DFT results

[SevenNet-l3i5 (machine-learned potential)] Ca2NbIrO6 (Fm-3m) (remark: without LO-TO splitting): top optical phonon = 841 cm-1
[r²SCAN+D3(BJ)-ATM] C4H5N3O2 (P1, triclinic), 8 GPa: hole mass (harmonic mean over directions) = 1.381 m_e
[r²SCAN+D3(BJ)] Cr2S3Se (P3m1, trigonal), under biaxial strain of +0.5% in the (0001) plane: lattice constant a = 3.089 Å, lattice constant c = 12.33 Å, density = 4.550 g/cm³, mean distance to the nearest neighbour = 2.305 Å, shortest distance from Cr to its first shell of neighbours = 2.279 Å, longest distance from Cr to its first shell of neighbours = 2.398 Å
[mBJ] Cd3HgS4 (Amm2), +1.5% biaxial strain in the (010) plane: onset of strong absorption (10 per μm) = 3.053 eV, reflectance at 589 nm = 17.83 %, refractive index at 589 nm = 2.459, extinction coefficient at 589 nm = 0.072, refractive index at 193 nm = 2.133, extinction coefficient at 193 nm = 1.141